lithium digermanate (space group Imm2) by hybrid DFT (HSE06) => theoretical E_g^dir 4.60 eV
Sm₂GeO₅ (space group C2/c) by hybrid DFT (HSE06) (remark: 4f levels left out) => theoretical E_g^dir 5.71 eV
Zn₄As₂Br₃ (space group Pa3̄) by hybrid DFT (HSE06) => theoretical E_g^dir 2.65 eV
half-Heusler SnPdHf by DFT (r2SCAN) => theoretical E_g^dir 1.56 eV
indium(III) nitride (space group Pm3̄n) by hybrid DFT (HSE06) => theoretical E_g^dir 0.95 eV; vs measured: InN (P63mc): band gap 0.7 eV (approximate)
Cd₂MgCs₂Te₄ (space group Pnma) by hybrid DFT (HSE06) => theoretical E_g^dir 2.70 eV
β-germanium(IV) sulfide by r²SCAN+rVV10 => theoretical E_g^dir 2.72 eV
SnMgCs₂ (space group P6₃/mmc) by r²SCAN+rVV10 => theoretical E_g^dir 0.07 eV
CaGeP₂S₆ (space group P1) by DFT (r2SCAN) => theoretical E_g^dir 2.63 eV
WBO₄ (space group I4₁/amd) by r²SCAN+U => theoretical E_g^dir 2.33 eV, theoretical band gap in the presence of spin-orbit coupling 1.91 eV
Bi₄O₄SeCl₂ (space group I4/mmm) by hybrid DFT (HSE06) => theoretical E_g^dir 2.34 eV, theoretical density 8.23 g/cm³, E_compound − E_competing phases 7 meV/atom
ordered SrMg₀.₅Cd₀.₅Sn₂O₆ (space group R3) by hybrid DFT (HSE06) => theoretical E_g^dir 3.95 eV, theoretical density 6.09 g/cm³